First-principles data

At the r2SCAN level, arsenopyrite-type RhSb2(11-1) surface shows a work function Φ of 4.52 eV.
At the Meep, on r2SCAN level, Tm6CoBi2 in P-62m shows a WGP ER (λ = 365 nm) of 28.3 dB and a transmittance of the wire-grid polariser at a wavelength of 365 nm of 65 %.
According to r2SCANh, orthorhombic Bi2SiO5 in Cmc21, No. 36 has a volume per atom of 13.9 Å³/atom.
At the r2SCAN level, Zr2NiGe2 in C2/m, No. 12 shows a majority-minus-minority spin polarisation of the current of 0.00 %, a lowest Drude plasma frequency in any crystal direction of 2.50 eV, a maximum directional plasma frequency ω_p,max of 2.79 eV, a ρ × λ of 24.2 10⁻¹⁶ Ω m², a (ρλ)_min (best transport axis) of 22.3 10⁻¹⁶ Ω m² and a resistivity–mean free path product along the least favorable axis of 25.6 10⁻¹⁶ Ω m².